| crystal | system | method | remark | result |
|---|---|---|---|---|
| bare monoclinic HfO2(-111) | ordered monolayer of the carboxylic acid C9H18O2 (R-COOH → RCOO* + H*, R = octyl, H* on a surface anion), 2.29 molecules per nm², 1 per cell | r2SCAN+rVV10 on rev-vdW-DF2 geometries | not checked against measurements | per-molecule reaction energy ΔEr (from the uncoated surface and gaseous reactant, ΔEr < 0 favorable) -3.52 eV |
| a-In-Zn-O (In:Zn = 1:5) containing an H_i defect | charge -1, as a hydroxyl whose O is bonded to Zn at 1.95 Å, In at 2.23 Å, with the next O 1.63 Å from H | DFT-r2SCAN | a learned potential made the glass; this method's wavenumbers just missed their lab check | harmonic O–H bond-stretching wavenumber 3066 1/cm; O-H bond length 0.996 Å; Bader charge of H 0.60 e |